DFT results

According to PBE+D3(BJ), BiSbSe$_3$ (space group R3m) (R3m-type order, 50% pairs of dissimilar atoms) has a volumetric mass density of 6.932 g/cc, a mean nearest-neighbour distance of 2.835 Å, a lattice parameter along the a axis of 8.170 Å and a unit cell dimension c of 28.23 Å. According to PBE+D3(BJ), Ta2W3S5Se5 (space group Cm) has a lattice parameter along the a axis of 12.44 Å, a cell parameter along the b axis of 3.280 Å, a unit cell dimension c of 14.71 Å, a volumetric mass density of 8.497 g/cc, a mean nearest-neighbour distance of 2.463 Å and a β angle of the conventional unit cell of 107.1 °.